First-principles data

crystal, space group, system, method, remark, result, lab value
CsCu4P2, "Cmmm, #65", -, r²SCAN, -, calculated density 5.51 g/cm3; cohesive energy of the solid 3.53 eV per atom; D(EF) 0.316 per eV per atom, -
tetragonal zircon BiVO4, "I4_1/amd, #141", -, r²SCAN+D4, -, net magnetization 0.0 μB per atom, -
K2PdAs2, "Cmcm, #63", -, derived from perturbation theory for the dielectric response (r²SCAN), -, maximum refractive index n over all polarization directions 3.13; average Pd BEC -0.07 e, -
CaSn, P4/mmm, -, r²SCAN, -, enthalpy of formation -0.7 eV per atom, CaSn (Cmcm): formation enthalpy -38 kcal/mol (298 K)
SiSeS, "Cmmm, #65", -, HSE06, -, calculated minimum direct band gap 4.18 eV; calculated density 2.07 g/cm3; energy above the lowest-energy combination of other phases 6 meV atom⁻¹, "SiSeS (phase not stated): density 2.67 g/cm³ (orthorhombic, shock-synthesised, X-ray density)"
KNa2S, "P-3m1, #164", -, r²SCAN, -, calculated density 1.42 g/cm3; energy above the lowest-energy combination of other phases 91 meV atom⁻¹; cohesive energy of the solid 2.37 eV per atom; D(EF) 0.22 per eV per atom, -
Li2NBr, "C2/m, #12", -, r²SCAN, -, enthalpy of formation -1.0 eV per atom, -
half-Heusler MgPdSb, F-43m, -, r²SCAN, -, smallest principal plasma frequency ħω_p 6.27 eV; flat-surface solar absorptance 36 %; Q_LSP (−ε′/ε″) at 250 nm 0.20; reflectivity R(λ = 250 nm) 42 %; daylight transmittance at a film thickness of 10 nm 86 %, -
BeSi2CN2, "Cm, #8", -, "r²SCAN, averaged at 300 K", -, ⟨mh*⟩ 0.71 m₀, -
Tm3ScNi8Sn4, "Pm-3m, #221", -, PBEsol, -, PBEsol orientation-averaged coefficient of linear thermal expansion α at room temperature in the full quasiharmonic approximation 18.3 10⁻⁶/K; fraction of the positive contribution to thermal expansion canceled by modes with negative Grüneisen parameters at room temperature (PBEsol) 0.0 %, -
Tl2MgF4, I4/mmm, -, r²SCAN, -, calculated density 7.40 g/cm3; energy above the lowest-energy combination of other phases -6 meV atom⁻¹; cohesive energy of the solid 4.08 eV per atom, -
ScHO, "I4_1md, #109", -, r²SCAN, -, net magnetization 0.0 μB per atom, -
Ca2CoH4, "I4/mmm, #139", -, r²SCAN, -, net magnetization 0.0 μB per atom, -
YPt2, Fd-3m, -, r²SCAN, -, net magnetization 0.0 μB per atom, -
phenacite-type Ge3N4, -, -, PBEsol, -, enthalpy of formation -0.2 eV per atom, Ge3N4 (phase not stated): formation enthalpy -15.1 kcal/mol (298 K)
Bi2TiO5, "Cmc2_1, #36", -, HSE06, -, calculated energy gap 3.9 eV, -
ordered K0.5Li0.5CaPO4, "P-3, #147", -, r²SCAN, -, total (electronic + ionic) dielectric constant 10, -
Ca3Ni2N3, I4/mmm, -, r²SCAN, -, largest local moment 0.79 μ_B; μ_0M_s 0.00 T; magnitude of the spin polarisation P at the Fermi energy 0.0 %; energy by which FM order is favored over the best competing order -27 meV per magnetic atom, -
CaCo2PtO6, "C2/m, #12", temperature: 300, Boltzmann equation in r²SCAN, -, Tr(κL)/3 at room temperature from DFT (r2SCAN) and the Boltzmann transport equation 20.94 W/(m K); ratio of coherence conductivity κc to total lattice thermal conductivity κL at room temperature (BTE with the r2SCAN functional) 1 %, -
SnF2, "P4/nmm, #129", start: r²SCAN, GW (G₀W₀@r²SCAN), -, calculated energy gap 5.1 eV, -
Ba3I5Cl, "Amm2, #38", -, r²SCAN, -, optical dielectric constant 4.00, -
LaAl2Ge2, "P-3m1, #164", -, r²SCAN, -, "lowest principal value of ρe-ph at room temperature from the r2SCAN functional 17.62 micro-ohm cm; maximum-to-minimum directional resistivity ratio from the r²SCAN functional 6.39; r2SCAN electron-phonon resistivity at 77 K in the Ziman approximation 4.09 micro-ohm cm; r2SCAN relative temperature coefficient of the electron-phonon resistivity, d(ln ρ)/dT, at room temperature 0.36 % per K; Drude transport lifetime τtr at room temperature 10.4 fs; unscreened plasma frequency ωp from the r²SCAN functional 4.38 eV", -
K4HgAs2, R-3m, temperature: 300, "Boltzmann equation in PET-MAD, on a structure that the potential relaxed and DFT didn't", -, "fractional contribution of the wave-like channel to κph at room temperature from the BTE using a machine-learning potential (MLP) 12 %; relative contribution of four-phonon processes to the scattering of heat-carrying modes at room temperature, from the Boltzmann transport equation with a machine-learned potential 13 %; MLIP-BTE mean free path Λ50 at 50% thermal conductivity accumulation at room temperature 16.2 nm", -
ordered Ta0.5Nb0.5C, "P6_3/mmc, #194", -, r²SCAN, -, "r2SCAN square-wire resistivity ρ (w = 8 nm, T = 300 K) 55.8 micro-ohm cm", -
Cu2ZrBr6, "R-3, #148", -, HSE06, -, calculated minimum direct band gap 2.77 eV, -
SnP2O7, "R-3, #148", -, r²SCAN+rVV10, -, enthalpy of formation -2.3 eV per atom, -
Ce3SnC, "Pm-3m, #221", -, r²SCAN+rVV10, -, largest local moment 0.71 μ_B; μ_0M_s 0.25 T; magnitude of the spin polarisation P at the Fermi energy 31 %; energy by which FM order is favored over the best competing order 20 meV per magnetic atom, -
YRu2RhB2, Cmmm, -, "r²SCAN, from the Fermi surface", -, mean free-carrier plasma frequency ωpl 4.21 eV, -
orthorhombic BaCl2, -, -, r²SCAN+rVV10, -, calculated density 3.99 g/cm3; energy above the lowest-energy combination of other phases -1479 meV atom⁻¹; cohesive energy of the solid 4.65 eV per atom, "density 3.9 g/cm³ (298 K), cohesive energy 1282 kJ/mol, or 4.429 eV per atom (298 K, enthalpy of atomisation at 298.15 K)"
CaI3(SCN), "Pmn2_1, #31", -, "r²SCAN, of the electrons alone", -, birefringence 1.811; refractive index 2.554, -
CsHg5Cl11, "C2/m, #12", -, G0W0 with the Bethe-Salpeter equation (from r²SCAN), "estimated for the indirect exciton, with the direct one at 4.51 eV", calculated G0W0+BSE optical gap 4.25 eV, -
Ti4NbN5, "I4/m, #87", -, r²SCAN, -, enthalpy of formation -1.8 eV per atom, -